Calculated properties

When wz-Al0.67Sc0.33N with a cation-site La concentration of 16.7% ((0001) film, equibiaxial strain 0%, one SQS realization, cell contents Al24Sc16La8N48) is calculated with PBEsol (remark: not checked against measurements), the static dielectric tensor component ε11 = ε22 at constant strain (3 ∥ c) is 14.28 and the static dielectric constant along c at fixed strain is 17.82.